Simulation summary

Formula & Space group & System & Theory & Remark & Result & measured \\
\hline
Nb₄C₃N & P4/mmm & - & PET-MAD-S 1.6 (machine-learned potential) & - & K_0 243 GPa & - \\
CuAgF₆ & R-3 & -1.2% biaxial strain in the (11-20) plane & PBEsol+U & doubtful: a missing or small moment may come from starting with too little spin, or none & calculated band gap 0.0 eV & - \\
Pd2Cu2InSn & I4mm & -0.8% biaxial strain in the (110) plane & PET-OMAD-S (machine-learned potential) & - & wavenumber of the lowest-lying optical phonon at the Brillouin zone centre (negative if imaginary) 55.54 cm⁻¹ & - \\
ordered K₁.₂₅Li₀.₇₅O & P-43m & - & DFT-PBEsol & - & m_e* 0.44 m_0 & - \\
SnAl₃ & Pm-3m & - & HSE12 & - & DOS near E_F (about ±0.2 eV) 0.320 states/eV per atom & - \\
Sn₃TiS₆Te₂ & P3m1 & -4.5% uniaxial strain along [11-20] & vdW-DF-cx & - & calculated band gap 0.0 eV & - \\
Pd7Cd & Fm-3m & - & DFT-r2SCAN & - & length of lattice vector a 7.891 angstrom; density ρ 11.59 g/cm³; nearest-neighbor distance averaged over all atoms 2.790 angstrom; shortest Pd–X distance (X in the first shell) 2.790 angstrom; maximum distance from Pd to its first-shell neighbors 2.790 angstrom & - \\
NbAlMgSrO₆ & F-43m & - & DFT-HSE06 & - & median ħω of optical transitions 10.42 eV & - \\
copper zinc silicon sulfide & Pc & - & DFT-HSE06 & - & calculated direct band gap 3.060 eV & Cu2ZnSiS4 (wurtz-stannite, Pmn21): smallest direct gap = 3.39 eV (single crystal, E perpendicular to c, extrapolated to 0 K, piezoreflectance) \\
LaCuO3 & R-3c & -1.5% biaxial strain in the (10-10) plane & DFT-PBEsol & - & DOS near E_F (about ±0.2 eV) 0.266 states/eV per atom; ΔE vs. the undeformed cell 3.780 meV/atom; avg. in-plane stress (+ = tension) -3.829 GPa & - \\
Bi₂Sr₂O₇ & Imma & +0.5% biaxial strain in the (010) plane & DFT-HSE06 & - & calculated band gap 1.8 eV & - \\
RuCs₂ClBr₅ & I4mm & - & PET-OMat-S (machine-learned potential) & - & cell volume per atom 36 Å³ per atom & - \\